At the rev-vdW-DF2 level, the next NH adsorbed on the (110) face of molybdenum with an existing adlayer of 7.1 NH/nm² (slab area 1.12 × 10⁻¹⁴ cm² per cell) (remark: the layer rearranges into a higher form than its reference, and a lower one may exist; the layer has a lower arrangement that the search missed; the search may have missed a lower arrangement of the layer) shows a shortest bond from adsorbate N to surface Mo of 2.08 Å and a N-H bond length within the adsorbate of 1.03 Å.